We ran AM05 on a (110)-oriented cubic ZnCoMn₂ surface (space group F-43m) (film 6.0 angstroms in thickness) (remark: doubtful) and found that its vacuum work function is 4.37 eV. When a (11-20) film of Mo2C (about 10 Å thick) is calculated with HSE06 hybrid DFT, the vacuum work function is 3.98 eV. We ran r2SCAN meta-GGA on a (110)-oriented CsCl-type AgLa surface (film 8.0 angstroms in thickness) and found that its vacuum work function is 2.96 eV. We ran DFT-LDA on a sheet of Hf2Ti2Se5Te3 (space group Pm) (3 layers) (remark: doubtful) and found that its vacuum work function is 5.26 eV. When a (10-10)-oriented rhombohedral Al₂CuAu₄Mg surface (space group R-3m) (film 6.4 angstroms in thickness) is calculated with HSE06 hybrid DFT (remark: doubtful: the cells may differ in a second way, such as a distortion that only some of them made, so their differences needn't come from the stated change), the vacuum work function is 4.44 eV. When Ge at the Bi position (Ge_Bi) in a sheet of BiSrSe₂F (1 out of 4) is calculated with DFT-LDA (remark: doubtful), the vacuum work function is 5.47 eV. When the (0001) surface of Ir (space group P63/mmc) (4.4 Å film) is calculated with r2SCAN+SOC, the vacuum work function is 5.46 eV. As measured, Ir (fcc, Fm-3m) has a work function of 5.3 eV (polycrystal). When a (110)-oriented cubic AlZnAgSc surface (space group F-43m) (film 9.1 angstroms in thickness) is calculated with optPBE-vdW, the vacuum work function is 4.33 eV.